Simulation summary

Within PBEsol, the (111) surface of purple plague (AuAl2) (space group Fm-3m) (10.4 Å film) is found to have a specific surface energy of 1.24 J m⁻².
Within PBE, a (10-10) film of MnNbAs2 (about 9 Å thick, with Bi for the outermost As) is found to have a work function φ of 4.39 eV.